| Crystal | Case | Functional | Remark | Result |
|---|---|---|---|---|
| HAlO<sub>2</sub> | 2D sheet, +2.4% uniaxial strain in its plane, at right angles to a shortest lattice vector, other dimensions held | DFT-PBEsol | - | thickness excluding van der Waals radii 5.257 Å; distance from oxygen to the furthest atom in its first coordination sphere 1.960 Å |
| LiGaTe2 | sheet | DFT-PBEsol | - | thickness excluding van der Waals radii 6.571 Å; a 3.454 Å |
| molybdic anhydride | 2D sheet, -2% biaxial strain in its plane | DFT-r2SCAN | - | thickness excluding van der Waals radii 6.440 Å; shortest O nearest-neighbour distance 1.670 Å; distance from oxygen to the furthest atom in its first coordination sphere 1.913 Å |
| niobium(IV) oxide | 2D sheet, -0.8% uniaxial strain along a shortest lattice vector | DFT-PBEsol | - | thickness excluding van der Waals radii 2.341 Å |
| GeSc<sub>2</sub>S<sub>4</sub> | 2D sheet | DFT (LDA) | doubtful | thickness excluding van der Waals radii 9.513 Å |
| H<sub>4</sub>MgCdO<sub>4</sub> | 2D sheet, +4% biaxial strain in its plane | DFT-r2SCAN | - | thickness excluding van der Waals radii 3.984 Å; shortest O nearest-neighbour distance 0.962 Å; distance from oxygen to the furthest atom in its first coordination sphere 0.963 Å |